DFT results

r2SCAN+rVV10 gives aniline adsorbed on α-cristobalite SiO2(101) with a surface NH2 density of 4.9 nm⁻² (A = 1.63 nm² per cell) (remark: the slab has a lower form; the surface is metastable, as it has a lower form) a change in the cell's dipole moment on adsorption (positive if its positive end points outward) of -0.39 e Å, a zero-point correction to the adsorption energy of 0.04 eV and a harmonic entropy of adsorption (250 °C, 1 bar) of -169 J/(mol K).